Relaxed structures from a DFT study of interstitial H at the (110) twin boundary in monoclinic HfO2

They can include metastable forms and reference structures, such as a clean host or a free molecule. Learned potentials proposed many of the starting structures, and made any amorphous part.

A periodic cell (HHf108O216, charge -1), relaxed in r2SCAN:
325
Lattice="9.7484 7.2311 0 -6.1364 7.2311 0 0 0 32.7046" pbc="T T T"
O -1.776 4.397 0.089
O 3.519 4.397 0.089
Hf -3.98 6.694 0.115
Hf 1.315 6.695 0.115
Hf 6.609 6.695 0.114
O -2.377 8.176 0.109
O 2.917 8.177 0.108
O 8.212 8.177 0.108
O 2.678 11.628 0.089
O 1.086 1.141 0.408
O 0.244 8.373 0.408
O 5.539 8.373 0.408
O -0.168 6.228 1.774
O 5.127 6.228 1.773
O -2.83 6.296 1.772
O 2.465 6.296 1.772
O 7.76 6.296 1.771
O 4.286 13.459 1.774
Hf -0.488 0.766 1.903
Hf -1.33 7.997 1.904
Hf 3.965 7.997 1.904
O 2.232 3.248 1.956
O 1.391 10.48 1.956
O 6.686 10.48 1.956
Hf -1.434 4.569 2.144
Hf 3.861 4.569 2.143
Hf 3.02 11.8 2.144
O -0.401 2.82 2.244
O -1.243 10.051 2.244
O 4.052 10.051 2.244
O 1.143 1.024 3.279
O 0.301 8.256 3.279
O 5.597 8.255 3.278
Hf -4.037 6.492 3.512
Hf 1.258 6.492 3.513
Hf 6.553 6.491 3.509
Hf 1.209 3.032 3.696
O -2.318 7.748 3.741
O 2.976 7.748 3.74
O 8.272 7.748 3.739
Hf 0.368 10.263 3.696
Hf 5.663 10.263 3.696
O -2.637 4.754 3.929
O -0.005 4.779 3.89
O 2.658 4.753 3.928
O 5.29 4.779 3.889
O 1.817 11.985 3.928
O 4.449 12.01 3.889
O 2.482 2.603 5.34
O 1.643 9.834 5.338
O 6.936 9.836 5.34
O -0.169 2.553 5.377
O -1.011 9.785 5.376
O 4.286 9.783 5.377
O -3.993 6.88 5.517
O 1.301 6.879 5.517
O 6.598 6.88 5.513
Hf -1.382 4.323 5.601
Hf 3.913 4.322 5.599
Hf 3.072 11.553 5.6
Hf -2.28 8.117 5.761
Hf 3.015 8.116 5.76
Hf 8.311 8.116 5.758
O -1.358 6.325 6.062
O 3.939 6.325 6.058
O 3.096 13.556 6.061
O 0.347 4.576 6.827
O 5.644 4.575 6.823
O 4.802 11.806 6.825
Hf 1.261 2.778 7.109
Hf 0.422 10.008 7.108
Hf 5.715 10.008 7.112
Hf -4.932 6.577 7.301
Hf 0.361 6.579 7.302
Hf 5.659 6.577 7.294
O -2.304 3.997 7.396
O 2.992 3.997 7.395
O 2.154 11.224 7.396
O -0.015 1.115 7.519
O -0.859 8.35 7.521
O 4.438 8.345 7.521
O -3.504 8.294 7.554
O 1.792 8.292 7.552
O 7.087 8.294 7.55
O -3.672 6.132 8.963
O -1.023 6.087 9.008
O 1.624 6.13 8.962
O 4.277 6.085 9.003
O 6.923 6.131 8.954
O 3.436 13.314 9.008
O 1.266 3.191 9.127
O 0.425 10.427 9.123
O 5.718 10.42 9.13
Hf -2.24 7.852 9.197
Hf 3.055 7.85 9.195
Hf 8.354 7.851 9.192
Hf -2.302 4.419 9.4
Hf 2.991 4.421 9.398
Hf 2.155 11.648 9.402
O -1.379 2.624 9.689
O -2.223 9.858 9.695
O 3.07 9.851 9.698
O 0.281 0.866 10.516
O -0.555 8.1 10.512
O 4.734 8.095 10.515
Hf -4.907 6.307 10.743
Hf 0.387 6.307 10.745
Hf 5.689 6.306 10.723
Hf 0.331 2.884 10.913
Hf -0.508 10.12 10.905
Hf 4.788 10.111 10.92
O -3.225 7.591 10.972
O 2.081 7.578 10.977
O 7.369 7.588 10.965
O -0.878 4.643 11.149
O -3.52 4.596 11.175
O 1.776 4.596 11.177
O 4.412 4.654 11.165
O 0.934 11.836 11.176
O 3.578 11.871 11.158
O 1.575 2.496 12.63
O 0.73 9.728 12.612
O 6.022 9.717 12.623
O -1.037 2.483 12.658
O -1.877 9.713 12.667
O 3.412 9.714 12.68
Hf -2.284 4.174 12.819
Hf 3.019 4.166 12.809
O -4.808 6.596 12.784
O 0.495 6.584 12.782
O 5.79 6.6 12.769
Hf 2.173 11.417 12.826
Hf 2.178 7.941 12.948
Hf 7.485 7.94 12.946
Hf -3.122 7.918 12.957
O -2.123 6.176 13.183
O 3.16 6.179 13.237
O 2.331 13.418 13.193
Hf 0.425 2.643 14.431
Hf -0.429 9.871 14.399
O -0.745 4.336 14.545
O 4.559 4.348 14.543
Hf 4.87 9.879 14.452
O -3.353 4.055 14.567
O 1.962 4.06 14.593
Hf -0.555 6.452 14.616
Hf 4.81 6.469 14.574
O -4.339 8.146 14.63
O 0.935 8.154 14.589
O 6.257 8.154 14.613
O 1.091 11.285 14.581
O 3.691 11.583 14.562
Hf 3.91 13.697 14.624
O -1.7 8.203 14.672
O 3.59 8.197 14.728
O 8.899 8.22 14.68
H 2.44 5.912 15.102
O 2.947 6.098 15.917
O -2.194 6.124 16.037
O 2.245 13.407 16.051
Hf -3.198 7.827 16.317
Hf 7.369 7.903 16.327
Hf 1.983 8.079 16.346
O 1.214 2.551 16.514
Hf 2.733 4.018 16.513
Hf -2.557 4.145 16.459
O -4.885 6.509 16.46
O 0.377 6.58 16.454
O 5.632 6.551 16.454
O 0.444 9.716 16.526
O 5.665 9.798 16.502
Hf 1.915 11.439 16.454
O -1.435 2.478 16.733
O -2.236 9.651 16.734
O 3.048 9.775 16.726
O -3.742 4.558 18.096
O -1.108 4.636 18.111
O 1.539 4.552 18.092
O 4.164 4.643 18.061
O 0.695 11.796 18.069
O 3.346 11.885 18.123
Hf 0.063 2.855 18.28
O 1.871 7.541 18.271
O -3.453 7.568 18.3
O 7.117 7.565 18.297
Hf -0.755 10.086 18.276
Hf 4.54 10.099 18.276
Hf -5.132 6.293 18.519
Hf 0.164 6.284 18.495
Hf 5.447 6.29 18.512
O 0.016 0.824 18.675
O -0.787 8.066 18.705
O 4.485 8.069 18.683
O -1.601 2.599 19.599
O -2.43 9.84 19.582
O 2.847 9.831 19.579
Hf -2.536 4.379 19.866
Hf 2.751 4.376 19.867
Hf 1.916 11.61 19.86
O 1.027 3.142 20.107
Hf -2.469 7.832 20.062
Hf 2.822 7.83 20.056
Hf 8.109 7.824 20.06
O 0.184 10.391 20.102
O 5.477 10.385 20.11
O -1.265 6.068 20.246
O 4.033 6.062 20.232
O -3.923 6.103 20.291
O 1.375 6.105 20.28
O 6.668 6.098 20.286
O 3.188 13.302 20.256
O -0.269 1.082 21.731
O -3.757 8.262 21.69
O -1.106 8.317 21.73
O 1.538 8.259 21.688
O 4.186 8.31 21.723
O 6.829 8.257 21.692
O -2.561 3.963 21.864
O 2.735 3.962 21.861
Hf 0.106 6.541 21.948
O 1.899 11.192 21.857
Hf -5.19 6.54 21.957
Hf 5.402 6.538 21.955
Hf 1.002 2.746 22.127
Hf 0.165 9.98 22.124
Hf 5.457 9.979 22.126
O 0.092 4.543 22.428
O 5.388 4.542 22.43
O 4.547 11.774 22.435
O -1.633 6.287 23.167
O 3.66 6.284 23.163
O 2.818 13.516 23.172
Hf -2.543 8.086 23.468
Hf 2.751 8.084 23.465
Hf 8.046 8.086 23.469
Hf -1.642 4.288 23.658
Hf 3.652 4.286 23.659
O 1.016 6.871 23.746
O 6.311 6.87 23.75
Hf 2.811 11.517 23.658
O -4.278 6.873 23.75
O -0.425 2.515 23.873
O 2.223 2.568 23.912
O -1.266 9.746 23.872
O 4.03 9.743 23.871
O 1.383 9.798 23.91
O 6.677 9.798 23.912
O -2.913 4.726 25.316
O 2.381 4.726 25.316
O 1.54 11.956 25.316
O -0.27 4.773 25.361
O 5.023 4.774 25.36
O 4.183 12.003 25.362
O -2.559 7.666 25.481
O 2.736 7.665 25.478
O 8.03 7.666 25.481
Hf 0.947 3.008 25.554
Hf 0.105 10.239 25.553
Hf 5.401 10.238 25.554
Hf -4.293 6.444 25.754
Hf 1.002 6.445 25.751
Hf 6.297 6.443 25.754
O 0.921 1.002 26.041
O 0.08 8.234 26.04
O 5.375 8.233 26.041
O -0.742 2.763 26.862
O -1.583 9.995 26.861
O 3.712 9.994 26.862
Hf -1.697 4.544 27.106
Hf 3.598 4.544 27.106
Hf 2.757 11.775 27.106
O 1.916 3.269 27.328
Hf -1.641 7.979 27.276
Hf 3.653 7.979 27.275
Hf 8.948 7.979 27.276
O 1.074 10.5 27.327
O 6.369 10.5 27.327
O -0.44 6.215 27.496
O 4.855 6.214 27.496
O -3.088 6.262 27.525
O 2.207 6.262 27.524
O 7.502 6.262 27.526
O 4.014 13.446 27.496
O 0.571 1.152 29.003
O -2.894 8.376 28.965
O -0.27 8.383 29.003
O 2.401 8.376 28.964
O 5.024 8.382 29.003
O 7.696 8.377 28.965
O -1.814 4.247 29.14
O 3.481 4.247 29.14
O 2.64 11.478 29.14
Hf -4.342 6.67 29.174
Hf 0.953 6.671 29.173
Hf 6.247 6.67 29.174
Hf 1.794 2.922 29.32
Hf 0.953 10.153 29.319
Hf 6.247 10.153 29.319
O 0.794 4.662 29.538
O 6.089 4.662 29.538
O 5.248 11.893 29.538
O -0.577 6.507 30.833
O 4.718 6.507 30.834
Hf -1.743 8.2 30.773
Hf 3.552 8.2 30.773
Hf 8.847 8.2 30.773
O 3.876 13.738 30.833
O -3.269 6.782 30.902
O 2.026 6.782 30.902
O 7.321 6.782 30.902
O 0.356 2.646 31.05
O 2.997 2.697 31.009
Hf -0.792 4.405 30.972
Hf 4.503 4.405 30.973
O -0.486 9.877 31.05
O 2.155 9.928 31.009
O 4.809 9.877 31.05
O 7.45 9.928 31.009
Hf 3.661 11.636 30.972
O 0.827 4.726 32.422
O 6.122 4.726 32.422
O 5.281 11.957 32.422
Hf 1.855 3.029 32.683
Hf 1.014 10.26 32.683
Hf 6.309 10.26 32.683

A periodic cell (HHf108O216, charge -1), relaxed in r2SCAN:
325
Lattice="9.7484 7.2311 0 -6.1364 7.2311 0 0 0 32.7046" pbc="T T T"
O -1.842 4.462 0.011
O 3.453 4.461 0.013
O -2.321 8.13 0.034
O 2.974 8.128 0.033
O 8.269 8.13 0.035
O 2.611 11.693 0.013
Hf -3.948 6.691 0.08
Hf 1.347 6.691 0.079
Hf 6.642 6.69 0.081
O 1.136 1.142 0.355
O 0.295 8.373 0.354
O 5.589 8.373 0.354
O -2.806 6.311 1.736
O -0.147 6.256 1.719
O 2.489 6.311 1.736
O 5.148 6.255 1.718
O 7.784 6.311 1.737
O 4.307 13.486 1.72
Hf -0.46 0.789 1.84
Hf -1.301 8.021 1.838
Hf 3.994 8.019 1.837
O 2.302 3.225 1.901
O 1.46 10.456 1.899
O 6.756 10.455 1.897
O -0.323 2.86 2.104
Hf -1.404 4.586 2.062
Hf 3.889 4.587 2.068
O -1.163 10.093 2.101
O 4.131 10.091 2.101
Hf 3.048 11.817 2.066
O 1.147 1.044 3.239
O 0.306 8.276 3.237
O 5.601 8.274 3.236
Hf -4.01 6.523 3.458
Hf 1.285 6.524 3.457
Hf 6.58 6.523 3.46
Hf 1.251 3.054 3.631
Hf 0.407 10.288 3.628
Hf 5.703 10.286 3.624
O -2.315 7.821 3.657
O 2.983 7.817 3.659
O 8.278 7.815 3.661
O -2.596 4.778 3.847
O 0.038 4.792 3.805
O 5.33 4.795 3.807
O 4.49 12.023 3.806
O 2.699 4.778 3.852
O 1.857 12.009 3.851
O -0.136 2.596 5.3
O 2.514 2.645 5.275
O -0.979 9.831 5.294
O 4.317 9.825 5.298
O 1.674 9.874 5.27
O 6.97 9.869 5.262
Hf -1.337 4.363 5.518
Hf 3.951 4.362 5.531
O -3.928 6.893 5.455
O 1.367 6.894 5.454
O 6.661 6.892 5.457
Hf 3.114 11.593 5.526
Hf -2.237 8.157 5.686
Hf 3.058 8.152 5.687
Hf 8.354 8.154 5.691
O -1.289 6.375 5.938
O 3.162 13.602 5.946
O 4.003 6.372 5.95
O 4.838 11.844 6.749
O 0.381 4.616 6.755
O 5.678 4.614 6.751
Hf 0.465 10.058 7.045
Hf 5.758 10.051 7.036
Hf 1.304 2.828 7.057
Hf -4.887 6.619 7.233
Hf 0.405 6.622 7.232
Hf 5.706 6.615 7.238
O -2.262 4.046 7.295
O 3.03 4.054 7.318
O 2.194 11.283 7.312
O 0.032 1.153 7.425
O -0.811 8.394 7.413
O 4.487 8.381 7.423
O -3.458 8.344 7.471
O 1.838 8.343 7.472
O 7.134 8.337 7.473
O 4.328 6.126 8.922
O -3.612 6.182 8.862
O -0.975 6.151 8.892
O 1.683 6.184 8.865
O 6.976 6.175 8.875
O 3.486 13.362 8.917
O 0.478 10.488 9.044
O 5.773 10.469 9.032
O 1.32 3.243 9.059
Hf -2.185 7.911 9.121
Hf 3.118 7.901 9.12
Hf 8.406 7.906 9.136
Hf -2.241 4.467 9.302
Hf 3.042 4.47 9.34
Hf 2.211 11.7 9.328
O -1.335 2.665 9.598
O -2.167 9.913 9.601
O 3.128 9.902 9.598
O -0.458 8.174 10.339
O 0.378 0.927 10.371
O 4.832 8.151 10.375
Hf -4.833 6.367 10.667
Hf 0.456 6.379 10.662
Hf 5.75 6.357 10.68
Hf -0.443 10.163 10.849
Hf 4.859 10.155 10.839
Hf 0.401 2.927 10.881
O -3.118 7.604 10.895
O 2.194 7.593 10.894
O 7.466 7.582 10.909
O -0.815 4.701 10.972
O -3.455 4.64 11.064
O 1.832 4.661 11.104
O 4.473 4.694 11.071
O 1.006 11.871 11.1
O 3.649 11.925 11.05
O -0.983 2.435 12.515
O 1.676 2.529 12.515
O -1.801 9.725 12.544
O 3.489 9.723 12.545
O 6.105 9.724 12.494
O 0.826 9.757 12.515
O 0.46 6.86 12.624
Hf -2.138 4.236 12.676
O -4.798 6.718 12.663
O 5.787 6.69 12.687
Hf 2.294 11.456 12.745
Hf 3.083 4.197 12.764
Hf -3.085 8.01 12.898
Hf 2.236 7.996 12.888
Hf 7.526 7.993 12.906
O -2.161 6.221 13.163
O 3.145 6.203 13.183
O 2.356 13.46 13.163
O -0.306 4.563 13.686
O 3.98 11.668 14.245
O 4.726 4.397 14.296
Hf -0.331 9.897 14.325
Hf 5.002 9.909 14.331
Hf 0.414 2.791 14.461
O -2.959 3.836 14.493
Hf -0.49 6.467 14.502
Hf 4.802 6.477 14.545
O 1.322 11.197 14.506
Hf 3.979 13.757 14.535
O 2.135 3.934 14.574
O 6.309 8.136 14.61
O -4.301 8.18 14.581
O 1.028 8.161 14.601
O -1.645 8.26 14.617
O 3.673 8.26 14.635
O -0.822 1.055 14.68
H -0.633 3.933 15.755
O -2.107 6.101 15.957
O 3.202 6.095 16.005
O 2.376 13.31 15.978
Hf -3.147 7.824 16.248
Hf 2.175 7.793 16.259
Hf 7.458 7.751 16.277
O 5.787 6.417 16.388
O -4.817 6.486 16.386
O 0.485 6.467 16.37
O 0.215 9.958 16.397
O 5.498 9.99 16.374
O 1.171 2.541 16.505
Hf -2.503 4.096 16.456
Hf 2.711 4.119 16.497
Hf 1.835 11.372 16.468
O 2.896 9.695 16.75
O -2.343 9.683 16.755
O -1.647 2.314 16.984
O -3.747 4.547 18.105
O 1.519 4.544 18.095
O 4.163 4.611 18.104
O 0.683 11.761 18.119
O 3.324 11.854 18.09
Hf 0.032 2.813 18.225
O -1.127 4.602 18.152
O -3.46 7.539 18.243
O 1.809 7.557 18.244
Hf -0.8 10.068 18.22
Hf 4.499 10.094 18.195
O 7.133 7.45 18.274
Hf -5.124 6.266 18.437
Hf 0.144 6.272 18.428
Hf 5.439 6.265 18.461
O -0.85 8.031 18.593
O 4.446 8.035 18.561
O 0.007 0.781 18.654
O -2.446 9.818 19.598
O 2.858 9.819 19.59
O -1.589 2.57 19.674
Hf -2.552 4.342 19.832
Hf 2.729 4.35 19.837
Hf 1.899 11.58 19.841
Hf -2.509 7.807 20.003
Hf 2.789 7.818 19.995
Hf 8.09 7.796 20.019
O 1.024 3.089 20.065
O 0.179 10.314 20.071
O 5.472 10.315 20.057
O -1.302 6.07 20.218
O 1.332 6.09 20.235
O 3.991 6.069 20.203
O 3.156 13.269 20.231
O -3.955 6.092 20.253
O 6.619 6.064 20.276
O 1.508 8.23 21.647
O -0.292 1.04 21.718
O -3.787 8.237 21.656
O 6.799 8.227 21.665
O -1.139 8.286 21.702
O 4.154 8.283 21.695
O -2.634 3.978 21.849
O 2.673 3.969 21.84
O 1.838 11.183 21.844
Hf -5.224 6.509 21.902
Hf 0.067 6.515 21.893
Hf 5.362 6.515 21.911
Hf 0.96 2.723 22.07
Hf 0.121 9.956 22.073
Hf 5.418 9.957 22.066
O 0.03 4.511 22.364
O 5.325 4.509 22.374
O 4.484 11.738 22.373
O -1.656 6.27 23.155
O 3.632 6.266 23.152
O 2.792 13.493 23.159
Hf -2.582 8.058 23.419
Hf 2.71 8.059 23.416
Hf 8.008 8.056 23.425
Hf -1.689 4.267 23.614
Hf 3.606 4.264 23.617
Hf 2.768 11.493 23.618
O -4.306 6.83 23.701
O 0.985 6.834 23.696
O 6.28 6.829 23.706
O -0.476 2.499 23.829
O -1.318 9.727 23.832
O 3.98 9.723 23.829
O 2.174 2.545 23.867
O 1.334 9.771 23.872
O 6.63 9.772 23.871
O -2.961 4.708 25.269
O 2.333 4.707 25.269
O -0.313 4.752 25.32
O 4.98 4.751 25.321
O 1.491 11.936 25.271
O 4.141 11.98 25.321
O -2.618 7.658 25.438
O 2.679 7.655 25.434
O 7.973 7.655 25.441
Hf 0.899 2.986 25.505
Hf 0.058 10.216 25.507
Hf 5.355 10.215 25.504
Hf -4.341 6.425 25.702
Hf 0.953 6.426 25.699
Hf 6.248 6.423 25.707
O 0.866 0.981 25.983
O 0.026 8.212 25.985
O 5.322 8.211 25.987
O -0.792 2.746 26.81
O -1.633 9.978 26.811
O 3.66 9.976 26.809
Hf -1.747 4.525 27.055
Hf 3.547 4.524 27.056
Hf 2.707 11.755 27.056
Hf -1.696 7.964 27.223
Hf 3.599 7.964 27.221
Hf 8.895 7.964 27.225
O 1.863 3.254 27.279
O 1.021 10.485 27.281
O 6.316 10.486 27.279
O -0.494 6.201 27.443
O 4.801 6.2 27.445
O 3.96 13.432 27.444
O -3.139 6.247 27.474
O 2.155 6.247 27.472
O 7.452 6.246 27.477
O 0.519 1.156 28.941
O -2.953 8.377 28.9
O -0.322 8.388 28.941
O 2.342 8.377 28.899
O 4.972 8.388 28.94
O 7.637 8.377 28.901
O -1.853 4.219 29.084
O 3.441 4.219 29.084
Hf -4.401 6.662 29.119
Hf 0.894 6.663 29.118
Hf 6.188 6.663 29.12
O 2.601 11.449 29.085
Hf 1.75 2.907 29.276
Hf 0.908 10.138 29.276
Hf 6.203 10.138 29.275
O 0.761 4.653 29.488
O 6.055 4.653 29.489
O 5.214 11.884 29.489
O -0.657 6.488 30.704
O 4.638 6.488 30.704
Hf -1.783 8.196 30.697
Hf 3.511 8.196 30.696
Hf 8.807 8.196 30.698
O 3.797 13.72 30.705
O -3.338 6.803 30.844
O 1.956 6.803 30.843
O 7.252 6.803 30.844
Hf -0.837 4.402 30.909
Hf 4.457 4.402 30.91
Hf 3.616 11.633 30.91
O 0.313 2.641 31.005
O 2.951 2.693 30.979
O -0.529 9.872 31.006
O 2.109 9.923 30.979
O 4.766 9.872 31.005
O 7.404 9.924 30.978
O 0.766 4.743 32.376
O 6.062 4.744 32.375
O 5.22 11.975 32.376
Hf 1.811 3.059 32.643
Hf 0.968 10.291 32.643
Hf 6.263 10.29 32.641

A periodic cell (HHf108O216, charge -1), relaxed in r2SCAN:
325
Lattice="9.7484 7.2311 0 -6.1364 7.2311 0 0 0 32.7046" pbc="T T T"
O -2.281 8.052 0.005
O 3.013 8.053 0.004
O 8.308 8.052 0.004
Hf -3.93 6.659 0.091
Hf 1.364 6.66 0.089
Hf 6.659 6.66 0.089
O 1.167 1.115 0.353
O 0.325 8.347 0.354
O 5.62 8.347 0.353
O -0.134 6.243 1.72
O 5.161 6.244 1.72
O 4.32 13.474 1.72
Hf -0.443 0.774 1.821
O -2.791 6.296 1.755
O 2.504 6.297 1.752
O 7.799 6.296 1.752
Hf -1.285 8.004 1.823
Hf 4.01 8.006 1.82
O 2.342 3.182 1.883
O 1.501 10.414 1.883
O 6.796 10.414 1.884
O -0.269 2.86 2.02
Hf -1.393 4.569 2.036
Hf 3.902 4.569 2.033
O -1.111 10.091 2.022
O 4.185 10.092 2.021
Hf 3.061 11.801 2.035
O 1.153 1.027 3.238
O 0.311 8.258 3.238
O 5.606 8.259 3.239
Hf -3.993 6.513 3.462
Hf 1.301 6.512 3.457
Hf 6.597 6.514 3.458
Hf 1.282 3.038 3.613
O -2.302 7.823 3.649
O 2.991 7.828 3.644
O 8.287 7.825 3.645
Hf 0.442 10.269 3.613
Hf 5.736 10.27 3.615
O -2.563 4.75 3.832
O 0.066 4.762 3.787
O 2.732 4.752 3.828
O 5.362 4.762 3.785
O 1.891 11.983 3.83
O 4.52 11.994 3.788
O -0.107 2.578 5.285
O 2.545 2.621 5.253
O -0.946 9.809 5.288
O 4.348 9.813 5.285
O 1.702 9.857 5.258
O 6.997 9.856 5.26
Hf -1.308 4.342 5.516
Hf 3.989 4.343 5.508
O -3.886 6.861 5.457
O 1.41 6.863 5.452
O 6.707 6.863 5.451
Hf 3.146 11.576 5.515
Hf -2.202 8.133 5.683
Hf 3.095 8.136 5.675
Hf 8.39 8.133 5.679
O -1.245 6.356 5.92
O 4.052 6.359 5.914
O 3.211 13.588 5.922
O 0.413 4.59 6.743
O 5.706 4.593 6.747
O 4.864 11.823 6.755
Hf 1.34 2.801 7.031
Hf 0.498 10.037 7.033
Hf 5.795 10.038 7.035
Hf -4.849 6.597 7.242
Hf 0.444 6.595 7.229
Hf 5.738 6.599 7.229
O -2.232 4.04 7.3
O 3.064 4.035 7.286
O 2.218 11.272 7.296
O 0.071 1.13 7.412
O -0.769 8.36 7.417
O 4.525 8.367 7.409
O -3.416 8.314 7.466
O 1.877 8.32 7.46
O 7.173 8.318 7.463
O -0.93 6.102 8.903
O 4.359 6.123 8.887
O -3.574 6.164 8.882
O 1.719 6.157 8.863
O 7.009 6.161 8.869
O 3.518 13.344 8.908
O 1.368 3.207 9.024
O 0.525 10.448 9.034
O 5.824 10.439 9.039
Hf -2.141 7.869 9.132
Hf 3.148 7.883 9.115
Hf 8.445 7.881 9.124
Hf -2.205 4.443 9.327
Hf 3.101 4.441 9.304
Hf 2.252 11.681 9.318
O -1.277 2.653 9.58
O -2.121 9.875 9.574
O 3.178 9.89 9.573
O 0.419 0.9 10.365
O -0.428 8.12 10.384
O 4.85 8.126 10.384
Hf 0.515 6.327 10.67
Hf 5.791 6.345 10.67
Hf -4.786 6.352 10.707
Hf 0.447 2.901 10.833
Hf -0.408 10.143 10.825
Hf 4.891 10.138 10.835
O -3.053 7.576 10.924
O 2.197 7.603 10.881
O 7.502 7.593 10.896
O 1.892 4.601 11.037
O 4.527 4.689 11.006
O 3.687 11.902 11.043
O -3.419 4.608 11.086
O -0.777 4.668 11.05
O 1.039 11.858 11.075
O -0.933 2.436 12.527
O 1.687 2.501 12.5
O 0.86 9.709 12.453
O 3.518 9.691 12.533
O 6.141 9.698 12.5
O -1.825 9.831 12.534
Hf 3.102 4.252 12.745
O 0.72 6.47 12.685
O -4.749 6.706 12.684
O 5.873 6.668 12.687
Hf 2.296 11.423 12.737
Hf -2.158 4.165 12.755
Hf -2.932 8 12.923
Hf 2.267 7.957 12.886
Hf 7.555 7.957 12.908
H -0.9 7.915 12.959
O 3.308 6.244 13.09
O 2.391 13.433 13.126
O -2.218 6.125 13.251
O -0.563 4.409 14.207
Hf -0.38 9.834 14.241
O 3.904 11.632 14.228
Hf 0.498 2.675 14.286
O 4.724 4.404 14.279
Hf 4.944 9.885 14.309
Hf -0.533 6.557 14.406
O -3.16 3.908 14.498
O 2.106 4.005 14.482
Hf 4.842 6.456 14.532
O 1.257 11.183 14.454
Hf 4 13.713 14.513
O -0.789 1.008 14.645
O -4.263 8.17 14.61
O 1.022 8.182 14.561
O 3.659 8.236 14.639
O 6.328 8.153 14.622
O -1.711 8.329 14.89
O -2.114 6.095 16.03
O 3.207 6.116 15.991
O 2.355 13.316 15.972
Hf 2.14 7.787 16.248
O 0.484 6.443 16.306
Hf -3.159 7.797 16.302
Hf 7.473 7.779 16.279
O 0.912 2.794 16.356
Hf 2.568 4.188 16.447
O -4.806 6.389 16.362
O 5.819 6.386 16.365
O 0.059 10.018 16.353
O 5.361 10.014 16.373
Hf 1.704 11.394 16.426
Hf -2.718 4.182 16.453
O -1.681 2.484 16.743
O 2.757 9.719 16.724
O -2.585 9.743 16.848
O -1.232 4.613 18.091
O 1.416 4.568 18.097
O 4.056 4.645 18.094
O 0.578 11.783 18.105
O 3.208 11.848 18.084
O 5.875 11.786 18.113
Hf -0.076 2.852 18.175
O 1.654 7.615 18.22
O 6.942 7.627 18.243
Hf -0.93 10.095 18.172
Hf 4.369 10.087 18.182
Hf 0.03 6.299 18.348
O -3.674 7.63 18.278
O -0.206 0.776 18.447
Hf -5.259 6.277 18.414
Hf 5.339 6.29 18.409
O -1.042 8.023 18.463
O 4.263 8.016 18.47
O -1.677 2.597 19.608
O -2.507 9.843 19.64
O 2.766 9.823 19.597
Hf -2.658 4.353 19.817
Hf 2.63 4.355 19.81
Hf 1.79 11.577 19.807
O 0.943 3.049 20.017
Hf -2.623 7.826 19.982
Hf 2.663 7.812 19.966
Hf 7.966 7.82 19.974
O 0.099 10.285 20.023
O 5.385 10.284 20.025
O -4.08 6.087 20.224
O -1.421 6.088 20.172
O 1.207 6.109 20.189
O 3.877 6.087 20.186
O 6.512 6.1 20.209
O 3.04 13.315 20.175
O -3.892 8.233 21.636
O 1.402 8.229 21.628
O 6.696 8.231 21.631
O -0.401 1.048 21.668
O -1.239 8.278 21.677
O 4.048 8.281 21.668
O -2.746 3.979 21.821
O 2.538 4.001 21.822
O 1.711 11.215 21.818
Hf -5.333 6.513 21.877
Hf -0.039 6.512 21.859
Hf 5.253 6.516 21.874
Hf 0.858 2.725 22.035
Hf 0.016 9.956 22.033
Hf 5.309 9.953 22.037
O -0.096 4.502 22.306
O 5.204 4.504 22.314
O 4.364 11.734 22.32
O -1.757 6.263 23.128
O 3.544 6.268 23.137
O 2.696 13.496 23.131
Hf -2.682 8.052 23.395
Hf 2.608 8.053 23.389
Hf 7.905 8.054 23.393
Hf -1.789 4.26 23.587
Hf 3.505 4.261 23.586
Hf 2.664 11.489 23.587
O -4.405 6.817 23.672
O 0.89 6.812 23.663
O 6.186 6.817 23.67
O -0.574 2.493 23.795
O 2.074 2.538 23.835
O -1.419 9.727 23.798
O 3.878 9.723 23.798
O 1.231 9.768 23.836
O 6.528 9.767 23.839
O -3.059 4.695 25.244
O 2.236 4.695 25.243
O 1.394 11.926 25.243
O -0.41 4.74 25.288
O 4.884 4.742 25.29
O 4.043 11.972 25.29
O -2.714 7.645 25.41
O 2.578 7.647 25.407
O 7.876 7.646 25.409
Hf 0.805 2.975 25.481
Hf -0.038 10.206 25.481
Hf 5.257 10.206 25.482
Hf -4.435 6.411 25.677
Hf 0.86 6.412 25.67
Hf 6.155 6.412 25.675
O 0.774 0.969 25.956
O -0.069 8.2 25.953
O 5.227 8.199 25.956
O -0.895 2.73 26.766
O -1.737 9.961 26.767
O 3.558 9.96 26.767
Hf -1.841 4.51 27.03
Hf 3.454 4.51 27.03
Hf 2.612 11.741 27.03
Hf -1.787 7.951 27.195
Hf 3.506 7.951 27.192
Hf 8.802 7.951 27.194
O 1.759 3.252 27.262
O 0.917 10.482 27.261
O 6.212 10.483 27.262
O -3.226 6.232 27.45
O -0.583 6.185 27.415
O 2.068 6.232 27.447
O 4.712 6.186 27.416
O 7.363 6.232 27.448
O 3.87 13.417 27.416
O 0.43 1.156 28.908
O -3.044 8.37 28.868
O -0.411 8.387 28.908
O 2.25 8.37 28.866
O 4.883 8.387 28.908
O 7.545 8.37 28.867
O -1.915 4.172 29.056
O 3.379 4.172 29.056
Hf -4.495 6.649 29.095
Hf 0.8 6.648 29.092
Hf 6.094 6.649 29.093
O 2.538 11.403 29.056
Hf 1.679 2.885 29.263
Hf 0.837 10.116 29.263
Hf 6.132 10.116 29.263
O 0.703 4.638 29.484
O 5.998 4.638 29.484
O 5.157 11.869 29.484
O -0.786 6.451 30.6
O 4.509 6.451 30.601
O 3.667 13.682 30.6
Hf -1.857 8.181 30.658
Hf 3.438 8.181 30.656
Hf 8.733 8.181 30.657
O -3.457 6.834 30.828
O 1.838 6.834 30.826
O 7.133 6.834 30.826
Hf -0.909 4.383 30.885
Hf 4.386 4.382 30.884
Hf 3.545 11.614 30.884
O 0.247 2.618 31.001
O 2.882 2.677 30.987
O -0.594 9.848 31
O 4.701 9.848 31.001
O 2.04 9.909 30.986
O 7.335 9.909 30.987
O 0.685 4.745 32.362
O 5.98 4.744 32.363
O 5.138 11.976 32.362
Hf 1.738 3.063 32.646
Hf 0.898 10.294 32.646
Hf 6.193 10.295 32.646
O -1.93 4.501 32.689
O 3.365 4.5 32.688
O 2.524 11.731 32.689
